Calculated properties

monoclinic SrYGaS4 in P2_1/m, #11 | r2SCAN meta-GGA | principal EFG component Vzz at the Ga site: 2.09 ×10²¹ V/m² | quadrupole asymmetry parameter for gallium: 0.74 | Ga quadrupolar coupling constant CQ (absolute value): 8.64 MHz | highest ν_NQR(Ga): 4.69 MHz